Task: estimate the r²SCAN result for the (100) surface of Be2Sn3Se3S3Br4 (P2/m).
Answer: surface energy per unit area 0.24 J/m2

Q: What does r²SCAN give for CsNa2Ti30Mo6N39 (P-3)?
A: The ΔH_f is -1.59 eV per atom.